DFT results

(10-10)-oriented PdNi surface (No. 166), thickness t = 4.6 Å | DFT-PBEsol | magnetic moment: 0.59 μB per atom